Computed values

Within HSE06, a complex of Ba on the Hf site and W on the Hf site in monoclinic hafnia [P2_1/c, monoclinic] (charge -1, spin 1/2, about C1 symmetry, nucleus: Ba with 8 O at 2.36 to 3.36 Å, part of the defect, 3.69 Å from the atom with the most spin) (remark: the isotropic part lacks core polarization) is found to have an isotropic ¹³⁷Ba hyperfine coupling a of -2.73 MHz and an anisotropic ¹³⁷Ba hyperfine parameter b (A∥ = a + 2b) of -0.85 MHz.
The 24 Zn atoms in non-crystalline InGaZnO4 formed by cooling at 3 kelvin per picosecond (undefected host, quenched structure no. 6) was studied in r2SCAN (remark: such values missed their lab check; a learned potential made the glass), where its average absolute nuclear quadrupole coupling constant C_Q of ⁶⁷Zn across all sites equals 21.0 MHz, its mean absolute ⁶⁷Zn quadrupolar coupling constant C_Q over the 16 sites coordinated by 4 O atoms equals 21.0 MHz and its mean absolute ⁶⁷Zn quadrupolar coupling constant C_Q over the 7 sites coordinated by 5 O atoms equals 16.3 MHz.
Within rev-vdW-DF2, an ordered monolayer of the carboxylic acid C12H22O2 (R-COOH → RCOO* + ½ H2, R = undec-10-enyl) on bare Au(111) (5.49 molecules per nm², 2 per cell) (remark: this kind of calculation missed its lab check; such tilts were far too large; without the herringbone reconstruction) is found to have an average inclination of the tails to the substrate normal of 30 °.
CHC(O)CCHO* dissociation to CHCC(CH)O* + O* at the (100) surface of iridium was studied in harmonic transition-state theory on rev-vdW-DF2 (remark: this method missed its lab check on barriers; the barrier may be too low, as DFT didn't follow the whole path), where its log₁₀ of the forward rate constant kf (s⁻¹) at 200 °C equals 2.2, its log₁₀ of the forward rate constant kf (s⁻¹) at 300 °C equals 4.1, its log₁₀ of the forward rate constant kf (s⁻¹) at 400 °C equals 5.5 and its log10 of the backward rate constant in site⁻¹ s⁻¹ at 300 °C and unit coverages equals 4.6.
An ordered monolayer of the silanetriol C11H27NO3Si (O-H* + R-Si(OH)3 → O-Si(OH)2R* + H2O, R = 11-aminoundecyl) on α-quartz SiO2(0001) with 9.7 geminal silanols per nm² (3.25 molecules per nm², 2 per cell) was studied in optB88-vdW on rev-vdW-DF2 geometries (remark: this kind of calculation missed its lab check; such changes were mostly too negative; the silanes aren't cross-linked), where its coating-induced work function change Δφ from the vacuum level shift under flat-band conditions equals 0.36 eV.
Within r2SCAN+rVV10, K in an interstitial position in GeAsSe [Pnna, orthorhombic] (remark: a lower state may be missing) is found to have an unpaired electron number in the q = +1 state of 0.0 and an unpaired electron number in the q = 0 state of 1.
ruthenium metal (Ru) [Fm-3m, cubic] ([110] compression with full transverse and shear relaxation) was studied in RPBE (remark: past the first instability in r2SCAN), where its true stress in compression at 8% strain equals 51.3 GPa, its true stress in compression at 10% strain equals 68.2 GPa, its true stress in compression at 12% strain equals 86.0 GPa, its true stress in compression at 14% strain equals 103.4 GPa and its true stress in compression at 15% strain equals 105.6 GPa.
Within ωB97X-D3(BJ), the gas-phase protolysis InCl3 + CH3OH → In(CH3O)Cl2 + HCl is found to have a S(products) − S(reactants) at 298 K and 1 bar of -0.5 J/(mol K).
Within PBEsol on r2SCAN geometries, In on Ni's site in Ni2Al3 [P-3m1] (remark: not checked against measurements) is found to have a defect formation energy of dissolved In, chemical potentials fixed by bulk In and bulk Ni of 2.84 eV.
Within r2SCAN+rVV10 with HSE06 band edges, Ni on the Ge site in cristobalite-like germanium diselenide [I-42d, tetragonal] (remark: a further charge may be stable; this method missed its lab check) is found to have a highest thermodynamically stable charge state of 1 e and a q_min (lowest stable charge state) of -2 e.
Within r2SCAN ΔSCF, a complex of Ta on the Mo site and a missing S atom in 2H-molybdenum disulphide [P6_3/mmc, hexagonal] (2H polytype, at the measured lattice, charge -1, atom: S with 2 Mo at 2.38 Å and 1 Ta at 2.41 Å, 2.4 Å from the defect) (remark: such values missed their lab check, which had only other elements) is found to have a S 2p core-level shift relative to the perfect crystal of -0.68 eV, an initial-state term of ΔEB(S 2p) (defective minus perfect crystal) of -0.79 eV and a final-state contribution to the S 2p core-level shift relative to the perfect crystal of 0.11 eV.
Within PBEsol, diffusion of the pair of substitutional Ti and a vacancy on Ni sites along the Σ7 (321)[-111] symmetric tilt grain boundary in CsCl-type NiAl (remark: not checked against measurements) is found to have a ΔEm ([-111]) of 2.57 eV, a ΔEm ([1-45]) of 2.93 eV, a lowest activation energy for migration along the boundary minus that in the bulk of -0.17 eV and a migration barrier in the easiest direction minus the bulk's, plus the segregation energy of -1.28 eV.